C11b PdTi2, ε_biax = -4.5% in the (100) plane by r²SCAN+D3(BJ) -> density of states within about 0.2 eV of the Fermi level 0.747 states/eV per atom, mean Fermi velocity 3.674 10⁵ m/s, energy relative to the unstrained cell 49.29 meV/atom, mean in-plane stress, positive in tension -10.09 GPa